Compound, Space group, System, Functional, Remark, Result
ordered HfPtSTe2.5Se0.5, Cm, -, DFT-r2SCAN, -, elastic Debye temperature θ_D 159.4 K
InMgNiSc2, Cmcm, -, r2SCAN+rVV10, -, ΔH_f -0.38 eV/atom
KTlI2, R3m, -, PET-OMat-S (machine-learned potential), -, K_0 12 GPa
ordered Sc2GeBr1.5Cl0.5, Cm, -, rev-vdW-DF2, -, ΔH_f -1.58 eV/atom
CdIr2Sn2, P-3m1, +1% biaxial strain in the (0001) plane, DFT-PBEsol, -, average volume per atom 19.3 Å³/atom
CoCrSe2, P-31m, -, DFT-r2SCAN, doubtful, average volume per atom 17.1 Å³/atom
CuF6Mn, R-3, -, DFT-r2SCAN, not the ground state, density of states within about 0.2 eV of the Fermi energy 0.456 states/eV per atom; spin polarization ratio near the Fermi energy -100 %; maximum local spin moment 2.538 μ_B
HfP2V3, I4mm, +0.75% biaxial strain in the (110) plane, DFT-PBEsol, -, average volume per atom 13.8 Å³/atom